How well do first-principles methods describe SrGa2As2 (P2/m)?

### Density
| source | value | notes |
|---|---|---|
| r²SCAN+rVV10 | 5.2 g/cm³ | calculated |
| r2SCAN meta-GGA | 5.13 g/cm³ | calculated |
| HSE06 hybrid DFT | 5.11 g/cm³ | calculated |
| measured | 5.175 g/cm³ | monoclinic, 200 K, X-ray density |